Simulation summary

Compound  Symmetry  Case  Method  Result
Au1 Fe2 Pd3  P4/mmm  (001)-oriented surface, outermost layer Pd, subsurface Fe and, on the other side, outermost layer Au, subsurface Pd  r2SCAN meta-GGA  mean surface energy 1.23 J/m²; mean tensile surface stress averaged over directions 2.2 N/m
Na1 O4 P1 Zn1  P21/c  Zn-on-Na antisite, at the allowed chemical potentials that minimize its formation energy  r2SCAN with HSE06 band edges  formation energy with Fermi level in mid gap -0.04 eV
Ba1 Hg1 Se2  Pmc21  Ba-on-Hg antisite, 2b lattice site, (x, y, z) = (0.5, 0.14, 0.51), growth limit where this defect forms most easily  r2SCAN+rVV10 with HSE06 band edges  formation energy with Fermi level in mid gap 1.29 eV
Cd1 Se4 Zn3  Amm2  Se vacancy, 2b lattice site, (x, y, z) = (0.5, 0, 0.86), growth limit where this defect forms most easily  r2SCAN+rVV10 with HSE06 band edges  formation energy with Fermi level in mid gap 1.14 eV